DFT results

BEEF-vdW on rev-vdW-DF2 geometries gives an ordered monolayer of the sulfonic acid C10H5F17O3S (R-SO3H → RSO3* + H*, R = 1H,1H,2H,2H-perfluorodecyl, H* on a surface anion) on bare (001) surface of the monoclinic polymorph of ZrO$_{2}$ (1.86 molecules per nm², 1 per cell) (remark: this kind of calculation missed its lab check; such changes were mostly too negative; the surface may rebuild to a lower form; includes a rearrangement of the surface) a change in work function on coating (the step in the vacuum level, with no band bending) of -0.26 eV.
BEEF-vdW on rev-vdW-DF2 geometries predicts that an ordered monolayer of the phosphonic acid C12H24F3O3P (R-PO(OH)2 → RPO3H* + H*, R = 12,12,12-trifluorododecyl, H* on a surface anion) on pristine anatase TiO$_{2}$(101) (3.45 molecules per nm², 2 per cell) (remark: this kind of calculation missed its lab check; such changes were mostly too negative) has a change in work function on coating (the step in the vacuum level, with no band bending) of 0.06 eV.
optB88-vdW on rev-vdW-DF2 geometries gives an ordered monolayer of C6H6O (R-OH → RO* + ½ H2, R = phenyl) on pristine (111) facet of Al (4.84 molecules per nm², 2 per cell) (remark: this kind of calculation missed its lab check; such changes were mostly too negative; noisy by about 0.05 eV; a thicker slab binds a little more weakly) a change in work function on coating of -0.23 eV.
BEEF-vdW on rev-vdW-DF2 geometries predicts that an ordered monolayer of the amine C4H11N (R-NH2 → RNH2*, R = butyl) on pristine (111) facet of Pd (5.09 molecules per nm², 1 per cell) (remark: this kind of calculation missed its lab check; r2SCAN+rVV10's magnetism here may be an artefact; such changes were mostly too negative) has a change in work function on coating of -3.08 eV.
optB88-vdW on rev-vdW-DF2 geometries predicts that an ordered monolayer of the amine C8H19N (R-NH2 → RNH2*, R = octyl) on pristine (110) facet of Ta (3.72 molecules per nm², 2 per cell) (remark: this kind of calculation missed its lab check; such changes were mostly too negative; noisy by about 0.05 eV) has a change in work function on coating of -2.56 eV.
optB88-vdW on rev-vdW-DF2 geometries gives an ordered monolayer of the phosphonic acid C6H7O3P (R-PO(OH)2 → RPO3H* + H*, R = phenyl, H* on a surface anion) on bare tetragonal SrTiO3(001), TiO2-ended (4.95 molecules per nm², 3 per cell) (remark: this kind of calculation missed its lab check; such changes were mostly too negative; not every molecule is bonded to the surface; protons moved, so the layer isn't quite the equation's product) a change in work function on coating (the step in the vacuum level, with no band bending) of -1.11 eV.
BEEF-vdW on rev-vdW-DF2 geometries gives an ordered monolayer of the thiol C18H38S (R-SH → RS* + ½ H2, R = octadecyl) on clean NiAl(110) (3.46 molecules per nm², 2 per cell) (remark: this kind of calculation missed its lab check; such changes were mostly too negative) a change in work function on coating of -1.22 eV.
optB88-vdW on rev-vdW-DF2 geometries gives an ordered monolayer of the thiol C18H38S (R-SH → RS* + ½ H2, R = octadecyl) on pristine (110) facet of Nb (4.34 molecules per nm², 1 per cell) (remark: this kind of calculation missed its lab check; such changes were mostly too negative; noisy by about 0.05 eV) a change in work function on coating of -2.10 eV.
optB88-vdW on rev-vdW-DF2 geometries predicts that an ordered monolayer of the alkyne C14H26 (R-C≡CH → RCC* + ½ H2, R = dodecyl) on bare Ag(111) (4.63 molecules per nm², 1 per cell) (remark: this kind of calculation missed its lab check; such changes were mostly too negative; noisy by about 0.05 eV) has a change in work function on coating of -1.59 eV.
BEEF-vdW on rev-vdW-DF2 geometries predicts that an ordered monolayer of the carboxylic acid C8H8O2 (R-COOH → RCOO* + H*, R = benzyl, H* on a surface anion) on clean AlN(10$\bar{1}$0) (2.59 molecules per nm², 2 per cell) (remark: this kind of calculation missed its lab check; such changes were mostly too negative) has a change in work function on coating (the step in the vacuum level, with no band bending) of -1.34 eV.
r²SCAN+rVV10 on rev-vdW-DF2 geometries gives an ordered monolayer of the alcohol C10H5F17O (R-OH → RO* + ½ H2, R = 1H,1H,2H,2H-perfluorodecyl) on pristine (0001) facet of Ru (2.65 molecules per nm², 1 per cell) (remark: this kind of calculation missed its lab check; such changes were mostly too negative) a change in work function on coating of -0.70 eV.
r²SCAN+rVV10 on rev-vdW-DF2 geometries gives an ordered monolayer of the amine C12H27N (R-NH2 → RNH2*, R = dodecyl) on pristine (111) facet of Ir (4.49 molecules per nm², 2 per cell) (remark: this kind of calculation missed its lab check; such changes were mostly too negative) a change in work function on coating of -3.49 eV.
optB88-vdW on rev-vdW-DF2 geometries predicts that an ordered monolayer of the phosphonic acid C7H9O3P (R-PO(OH)2 → RPO3H* + ½ H2, R = benzyl) on pristine (111) facet of Rh (4.02 molecules per nm², 2 per cell) (remark: this kind of calculation missed its lab check; such changes were mostly too negative; noisy by about 0.05 eV) has a change in work function on coating of -1.63 eV.
BEEF-vdW on rev-vdW-DF2 geometries predicts that an ordered monolayer of the amine C12H27N (R-NH2 → RNH2*, R = dodecyl) on pristine (111) facet of Ni (5.5 molecules per nm², 2 per cell) (remark: this kind of calculation missed its lab check; such changes were mostly too negative) has a change in work function on coating of -3.34 eV.
r²SCAN+rVV10 on rev-vdW-DF2 geometries gives an ordered monolayer of the amine C6H7N (R-NH2 → RNH2*, R = phenyl) on clean RuAl(110) (3.19 molecules per nm², 2 per cell) (remark: this kind of calculation missed its lab check; r2SCAN+rVV10's magnetism here may be an artefact; such changes were mostly too negative; a ring has leant over, and binds through its carbons) a change in work function on coating of -2.01 eV.
BEEF-vdW on rev-vdW-DF2 geometries gives an ordered monolayer of the silanetriol C11H26O3Si (O-H* + R-Si(OH)3 → O-Si(OH)2R* + H2O, R = undecyl) on 4H-SiC(0001), with one OH on each top Si atom (3.49 molecules per nm², 2 per cell) (remark: this kind of calculation missed its lab check; on the hexagonally stacked one of this polytype's two terraces; such changes were mostly too negative; the silanes aren't cross-linked; the uncoated slab has two close forms, which differ in work function) a change in work function on coating (the step in the vacuum level, with no band bending) of 0.52 eV.
rev-vdW-DF2 predicts that an ordered monolayer of the sulfonic acid C6H6O3S (R-SO3H → RSO3* + ½ H2, R = phenyl) on bare Pt(111) (5 molecules per nm², 2 per cell) (remark: this kind of calculation missed its lab check; such changes were mostly too negative; includes a rearrangement of the surface) has a change in work function on coating of -2.97 eV.
r²SCAN+rVV10 on rev-vdW-DF2 geometries predicts that an ordered monolayer of the alcohol C18H38O (R-OH → RO* + ½ H2, R = octadecyl) on bare Au(111) (5.49 molecules per nm², 2 per cell) (remark: this kind of calculation missed its lab check; such changes were mostly too negative; without the herringbone reconstruction) has a change in work function on coating of -0.58 eV.